Formula; Symmetry; Case; Method; Remark; Result
interstitial O in amorphous In-Ga-Zn-O with an In:Ga:Zn atomic ratio of 1:3:2; -; at a site where it rests at charge 0 as a peroxide ion, with O bonded to Ga at 1.87 Å, Zn at 2.05 Å, and O bonded to Zn at 2.07 Å, In at 2.14 Å, Fermi level at the conduction band minimum, against ½O2; r2SCAN meta-GGA; "a learned potential made the glass; not checked against measurements, and a related check on crystals missed; a single hole may be bound too weakly; one site in one model; a lower form of another sort isn't counted"; defect formation energy, q = -1 0.19 eV
the gas-phase ion-pair formation e⁻ + CHF2Cl → CHF2⁺ + Cl⁻ + e⁻; -; -; B2GP-PLYP-D3(BJ)//ωB97X-D3(BJ); not checked against measurements; 0 K thermochemical threshold energy 8.73 eV
gaseous Ti(SH); -; name: (sulfanyl)titanium; CCSD(T)//ωB97X-D3(BJ); not checked against measurements; "adiabatic ionisation potential (AIP) 6.68 eV; vertical electron affinity 1.19 eV; EA (adiabatic) 1.23 eV; anion VDE 1.27 eV"
free-standing (001) slab of polar orthorhombic (Pca21) HfO2 with 8 cation layers; -; c as the polar axis, 1×2 slab, 1 O²⁻ removed from the negative side and placed on the positive side in each 52 Å² cell; r²SCAN+rVV10; not checked against measurements; "mean Bader charge of the cations in cation layer 1 from the face the polarization points toward 2.57 e; mean Bader charge of the cations in cation layer 2 from the face the polarization points toward 2.65 e; mean Bader charge of the cations in cation layer 3 from the face the polarization points toward 2.66 e; mean Bader charge of the cations in cation layer 4 from the face the polarization points toward 2.66 e; mean Bader charge of the cations in cation layer 5 from the face the polarization points toward 2.66 e; mean Bader charge of the cations in cation layer 6 from the face the polarization points toward 2.66 e"
amorphous InGaZnO_x (In/Ga/Zn molar ratio 4/1/1); -; "O atom (bonded to 3 In and 1 Ga; to 2 In and 1 Ga without the defect; 3.09 Å from the defect) at interstitial H (charge +1; as a hydroxyl; nearest metals Zn at 2.3 Å, In at 2.6 Å, Ga at 2.7 Å, In at 2.7 Å and In at 2.9 Å)"; HSE06 on r²SCAN geometries; "such values missed their lab check; a learned potential made the glass; includes a lasting rearrangement of the glass"; C_Q(¹⁷O) 3.43 MHz
amorphous SiO2 slab terminated with OH at an areal density of 4.1 nm⁻²; -; "etch step (*O)2Si(OH)2 + H2O(g) + H2O(g) → (*O)Si(OH)3 + *OH + H2O(g) (H2O breaking the Si-O back bond, with a second H2O as the proton's relay; once the site has reacted with 1 H2O), at the silicon atom originally bound to oxygen at 1.62, 1.63, 1.63 and 1.64 Å, with the 1.63 Å bond being cleaved, 1.45 nm² slab model"; HSE06-D3(BJ)//r²SCAN+rVV10; "r2SCAN+rVV10 missed its lab check on barriers; a higher saddle may lie on the way; one patch of a glass that a learned potential made; one site of one small amorphous model; the surface is metastable, as it has a lower form"; "reaction barrier measured from the adsorbed initial state 1.34 eV; energy of the transition state with respect to the infinitely separated reactants -0.01 eV; ΔE‡_rev (adsorbed products → TS) 0.94 eV"
amorphous InGaZnO_x (In/Ga/Zn molar ratio 1/3/6); -; O atom (neighbours Ga at 1.89 Å (which has 5 O), Zn at 1.99 Å (4 O), In at 2.13 Å (6 O), In at 2.48 Å (6 O)), melt-quench model no. 4, without defects, 1 eV smearing, energy calibration from the experimental ZnO peak position; r²SCAN with half a core hole; "not checked against measurements; a learned potential made the glass"; "O K-edge XANES peak height (absolute cross section, peak 1 of 3) 0.98 Mb; O K-edge XANES peak height (absolute cross section, 2nd of 3 peaks) 0.97 Mb; absolute height of the 3rd of 3 oxygen K-edge absorption peaks 1.16 Mb"
4-atom Mo cluster on CH3-terminated Si(111), with one CH3 per top-layer Si atom; -; most stable configuration found, no reaction with the surface; DFT (PBEsol); "the same calculation in r2SCAN+rVV10 missed its lab check; rests on an intact structure that is metastable against reacting with the surface"; "formation energy per atom with respect to bulk metal 3.82 eV; Eb = (E_slab + n E_atom − E_cluster/slab)/n 3.29 eV; binding energy relative to separate adsorbed clusters of 2 and 2 atoms (positive if bound) 3.50 eV"
Si2 Ti1; Fddd; self-supporting film (orientation (001), thickness 0.64 nm), cell axes a, b, c in order of increasing length, atomic layers: 3, adsorbate: ordered atomic F on the top side, areal density: 5.1 atoms/nm²; r2SCAN meta-GGA; magnetic here, unlike the bulk, perhaps spuriously; "optimized spacing between layers 1 and 2, counted from the top surface 2.206 angstrom; optimized spacing between layers 2 and 3, counted from the top surface 2.137 angstrom"
the aqueous equilibrium [Y(H2O)8]³⁺ + C2H4NO2⁻ ⇌ [Y(C2H4NO2)(H2O)6]²⁺ + 2 H2O; -; ligand, in any protonation state: glycinate; DLPNO-CCSD(T)/CBS//B3LYP-D4 plus ωB97M-V/SMD solvation with no outer waters; "the same calculation in ωB97M-V/SMD missed its lab check; the method's mean absolute error on like measurements is 9.5 log units"; lg K for complex formation at 25 °C 11.6
an isolated pair of neutral B and S atoms; -; lowest electronic state found, relative to the separate atoms; scalar-relativistic ωB97M-V; not checked against measurements; "E_int at R = 0.3 Å 881.4 eV; E_int at R = 0.35 Å 614.8 eV; E_int at R = 0.4 Å 438.2 eV; E_int at R = 0.45 Å 319.4 eV; E_int at R = 0.5 Å 238.4 eV; E_int at R = 0.6 Å 142.2 eV"
Σ29 (520)[001] symmetric tilt grain boundary in diamond-cubic C; -; -; HSE06 hybrid DFT; not checked against measurements; GB energy 3.473 J/m2
clean Ir(111) surface; -; "surface Ir atom (bonded to 9 Ir, and to C of the adsorbate; 0.1 Å above the adsorbate-free surface's top heavy atom) beside intact adsorbed (1,3-cyclohexadiene)(methylcyclopentadienyl)iridium, areal coverage of 0.98 per square nanometer"; r²SCAN ΔSCF on r²SCAN+rVV10 geometries; "its lab check passed, but had no case like this; partly dissociated, with a bond stretched by over 18%"; "Ir 4f7/2 core-level binding energy (CLBE, Fermi-level reference, aligned to one measured peak) 60.54 eV; ΔEB(Ir 4f7/2) relative to the substrate line -0.27 eV; initial-state part of BE(Ir 4f7/2) − BE(substrate Ir 4f7/2) -0.38 eV; final-state component of the Ir 4f7/2 CLS (referenced to the substrate line) 0.11 eV"
amorphous InGaZnO4 (cooled at 270 K/ps); -; Zn atom (bonded to 5 O at 2.05 to 2.11 Å), defect-free, quenched sample 7; r²SCAN with semicore states; "such values missed their lab check; a learned potential made the glass"; nuclear quadrupole coupling constant C_Q of ⁶⁷Zn 15.0 MHz
gas-phase dissociative ionization e⁻ + AsH2(OtBu) → AsH2⁺ + OtBu + 2 e⁻; -; -; ωB97M-V//ωB97X-D3(BJ); not checked against measurements; 0 K thermochemical threshold energy 12.08 eV
clean (110)-oriented InP surface; -; C atom (bonded to 3 H and O) of intact adsorbed MeOH, areal coverage of 0.68 per square nanometer; r²SCAN+rVV10; -; "C-H bond distance 1.09 angstrom; C-O bond distance 1.44 angstrom; height h above the top non-H atom of the adsorbate-free slab 2.3 angstrom"
Ga1 N1; -; Rh_i, μ_tot(q = +2) = 1 μB, μ_tot(q = +1) = 2 μB; r²SCAN + one-dimensional multiphonon theory with HSE06 coupling; "from an extrapolated curve; such values missed their lab check badly, and real capture can be far faster"; direct non-radiative multiphonon capture cross-section for holes at 300 K, defect initially in charge state +1 1.4e-17 cm²
clean W(110) surface; -; "reaction HfCp(NMe2)3 → Hf(C5H5)(NMe2)2* + NMe2* (HfCp(NMe2)3 = (cyclopentadienyl)tris(dimethylamido)hafnium) at a full inhibitor layer of butylamine (bound by BuNH2 → C4H10N* + ½ H2; 6.1 per nm²), in-plane cell area 1.48 nm²"; rev-vdW-DF2//r²SCAN+rVV10; "not checked against measurements; a surface atom is drawn up, over an unknown barrier; from a constrained structure, not a true saddle"; "energy of the transition state with respect to the separated reactants 10.37 eV; energy barrier with respect to the adsorbed state 10.90 eV; ETS(inhibited) − ETS(uninhibited), each at its best site 12.75 eV"
gas-phase reaction WO2(OiPr)2 → WO2H(OiPr) + Me2CO; -; -; ωB97M(2)//PBE0-D3(BJ); not checked against measurements; reaction enthalpy at 298 K 168.3 kJ/mol
fluorinated β-Ga2O3(010), with 2.9 terminal F and 8.7 bridging F per nm²; -; etch step HBr(g) → Br (on 1 Ga) + H (on 1 O) (HBr splitting its H-Br bond, starting over Ga and O), A_cell = 1.37 nm²; r²SCAN+rVV10; the surface is metastable, as it has a lower form; "barrier ZPE correction (referenced to the adsorbed initial state) -0.05 eV; zero-point energy correction to the TS energy with respect to the isolated reactants 0.01 eV; zero-point vibrational energy (ZPVE) correction to the pre-reaction adsorption energy 0.05 eV; ΔZPE of reaction, from isolated reactants to product 0.16 eV"
single Ti adatom at a close-packed step of Mo(110); -; -; transition-state theory on PBEsol with r²SCAN+rVV10's prefactor; the same calculation in r2SCAN+rVV10 missed its lab check on barriers; "per-path rate constant for hopping along the foot of the step at 25 °C 35000 s⁻¹; per-path rate constant for hopping along the foot of the step at 100 °C 1.4e+06 s⁻¹; per-path rate constant for hopping along the foot of the step at 250 °C 8.9e+07 s⁻¹; per-path rate constant for hopping along the foot of the step at 400 °C 9.1e+08 s⁻¹"
Cl2 + GeH2(SiH3)2 → SiH3Cl + GeH2Cl(SiH3) (in water); -; 1 mol dm⁻³ in pure water, undissociated forms, no explicit solvent; ωB97M-V/C-PCM//B3LYP-D4; checked against only a few measurements; change in Gibbs energy on reaction at 25 °C -323.3 kJ/mol
non-crystalline In-Zn oxide of metal composition In:Zn = 1:3; -; "O atom (bonded to 1 In and 3 Zn; 3.51 Å from the defect) (the lower in shift of 2 such) at an O vacancy (charge +2; the missing O was bonded to 2 In and 2 Zn; nearest metals Zn at 1.8 Å, Zn at 2.4 Å, In at 2.6 Å, Zn at 2.6 Å and In at 2.7 Å)"; r2SCAN meta-GGA; "not checked against measurements; a learned potential made the glass; without the cell's charged background, about 0.2 eV higher per unit of positive charge; with the core hole its sign may differ"; "ΔEB(O 1s, initial state) with respect to the pristine-film O average -0.44 eV; O 1s BE shift (initial state only, same atom, defective minus pristine) 0.09 eV"
free-standing ZrO2 slab (parent phase: monoclinic P21/c, orientation: (110), cation layers: 8); -; +1.5% equibiaxial strain, adsorbate-free; r²SCAN+rVV10; not checked against measurements; "separation of cation layers 1 and 2 (layer 1 outermost, mean of the two faces) 1.221 angstrom; separation of cation layers 2 and 3 (layer 1 outermost, mean of the two faces) 2.286 angstrom; separation of cation layers 3 and 4 (layer 1 outermost, mean of the two faces) 1.396 angstrom; separation of cation layers 4 and 5 (layer 1 outermost, mean of the two faces) 2.192 angstrom"
O_i near the a-Al2O3/a-InGa3Zn2O8 interface; -; 1.2 Å into the amorphous Al2O3 from interface 2, bonded to 1 Ga + 1 O + 1 Zn at charge +2, bonded to 2 Al + 1 Zn at charge -2, Fermi level at the VBM of amorphous InGa3Zn2O8, against O2 molecules; HISS; "one site in one model; not checked against measurements"; formation energy (q = -1) 3.70 eV
AlB2-type VB2; P6/mmm; r2SCAN-relaxed structure; HSE06 hybrid DFT; -; ⟨vF⟩ 6.84 ×10⁵ m/s
third transition state for Si–N bond cleavage by aqueous H3PO4 in the silicon nitride cluster model Si(NH2)2(OH)-N(SiH3)2; -; "3 further explicit waters, etchant at 1 mol/L, associative path; at this point: Si-N breaks"; ωB97M-V/SMD//B3LYP-D4; -; "Wiberg bond index (WBI) for the Si-N bond to the departing group 0.18; charge of the central Si in Knizia's intrinsic atomic orbital scheme 1.83 e; net atomic charge of the leaving N from IAO population analysis -1.15 e"
the gas-phase dissociative ionization e⁻ + RhF5 → RhF4 + F⁺ + 2 e⁻; -; -; PBE0-D3(BJ)//ωB97X-D3(BJ); not checked against measurements; 0 K thermochemical threshold energy 18.88 eV
the transition state for diffusion of F into the Si-terminated tetragonal MoSi2(112) surface; -; the most weakly bound atom of an adsorbed layer of 4.8 F atoms/nm² (4 per cell), with the others left on the surface, between its most stable site up to 2.15 Å deep and that 2.15 to 4.3 Å deep; rev-vdW-DF2; -; d(F–F) to the nearest other atom of the adlayer 4.51 angstrom
SiI3N(C(CH3)(NCH3))(CH3) adsorbed on Si-terminated MnP-type RhSi(011) (axes b < a < c); -; -; detailed balance with unit sticking on r²SCAN+rVV10//rev-vdW-DF2; "the same calculation in rev-vdW-DF2 missed its lab check on binding energies; a lower, chelated state may have been missed"; "log10 k_des (s⁻¹) at 200 °C 3.6; log10 k_des (s⁻¹) at 300 °C 6.5; log10 k_des (s⁻¹) at 400 °C 8.5"
glassy SiO_x at x = 1.5 (Si44O66 structural model); -; reaction Si-Si + H2O → Si-OH + H-Si of one molecule with one Si-Si bond, one typical bond, r = 2.31 Å, attacked Si with CN_O = 1 and CN_Si = 3, leaving Si with CN_O = 3 and CN_Si = 1, leaving-atom angles to the bond 105°/111°/116°; rev-vdW-DF2 on r²SCAN+rVV10 geometries; "the same calculation in r2SCAN+rVV10 missed its lab check on reaction energies; the glass is a bond-switching model"; reaction energy ΔE referenced to the isolated molecule and the bare glass, negative if favorable -0.21 eV
LaPtSn; P-62m; r2SCAN structure; r²SCAN + Boltzmann transport with a constant relaxation time; "this method missed its lab check on Hall coefficients for a constant mean free path; the mean Hall coefficient's sign depends on the scattering that is assumed; so anisotropic that a polycrystal's value can lie far from the mean"; "ordinary RH (B ∥ a, B → 0, 295 K) -0.669 ×10⁻¹⁰ m³/C; low-field ordinary Hall coefficient RH at 295 K for B ∥ c 9.78 ×10⁻¹⁰ m³/C; directional mean of the ordinary Hall coefficient for ωcτ ≪ 1 at 295 K (RH < 0 for electrons) 2.81 ×10⁻¹⁰ m³/C"